1. rutile tin dioxide, Ga dopant on a Sn site complexed with a Zn dopant on a Sn site, charge -2, spin 1/2, about Cs symmetry, nucleus: Sn with 6 O at 2.01 to 2.09 Å, 4.74 Å from the atom with the most spin: DFT-HSE06 (remark: the isotropic part lacks core polarization) isotropic ¹¹⁹Sn hyperfine coupling constant A$_{iso}$ 18.3 MHz, anisotropic ¹¹⁹Sn hyperfine coupling constant b (A∥ = a + 2b) 0.43 MHz